Calculations on an F atom (bonded to C; one of 2 alike) of intact adsorbed CHF3 on F/a-HfO$_2$ at 6.7 F atoms nm⁻² (coverage 0.84 per nm²) with r²SCAN ΔSCF on r²SCAN+rVV10 geometries (remark: not checked against measurements; one small patch, and a learned potential made the glass; the surface is metastable, as it has a lower form) yield a F 1s BE shift (reference: F attached to C in CHF$_3$ vapor) of -0.05 eV, a F 1s CLS in the initial-state approximation, relative to F bonded to C in isolated CHF$_3$ molecules of 1.14 eV and an electronic relaxation part of the fluorine 1s XPS shift, referenced to F attached to C in CHF$_3$ vapour of -1.19 eV.